Simulation summary

Crystal & Space group & Method & Result \\
\hline
SrTh3CN3 & R3m & HSE06 & ρ$_{calc}$ 9.58 g/cm3; ΔE vs. competing phases 41 meV/atom \\
triclinic LiCa$_{2}$IBr$_{2}$ClF & P$\bar{1}$ & Slack's formula on r2SCAN+rVV10's elastic constants & lattice thermal conductivity at 300 K from the Slack model 0.2 W m⁻¹ K⁻¹ \\